Computed values

Within r2SCAN, Cd₂AgTlF₈ [Pmmm, no. 47] is found to have a Drude plasma frequency of 0.74 eV, a root mean square (RMS) electron velocity on the Fermi surface of 1.51 ×10⁵ m/s, a ρλ of 202 ×10⁻¹⁶ Ω m², a minimum plasma frequency of 0.64 eV, a largest principal value of ω_p of 0.82 eV and a ρλ product along the best axis of 130 ×10⁻¹⁶ Ω m².
Within r2SCAN, ScY₃O [Pm-3m, no. 221] is found to have an interband contribution to ε_2 at 0.5 eV of 49, an interband contribution to ε_2 at 0.75 eV of 35, an interband contribution to ε_2 at 1 eV of 30, an interband contribution to ε_2 at 1.25 eV of 23, an interband contribution to ε_2 at 1.5 eV of 17 and an interband contribution to ε_2 at 2 eV of 15.
Within r2SCAN, PbLi₄GeO₆ [C2, no. 5] is found to have a d_NN(Ge–O) of 1.91 Å, a d_NN(Li–O) of 1.99 Å and a d_NN(Pb–O) of 2.15 Å.
Fe₄Hf₃Ge₂Si₂ [Immm, no. 71] was studied in r2SCAN, where its d_NN(Fe–Si) equals 2.35 Å, its d_NN(Fe–Ge) equals 2.40 Å, its d_NN(Hf–Si) equals 2.74 Å and its d_NN(Hf–Ge) equals 2.76 Å.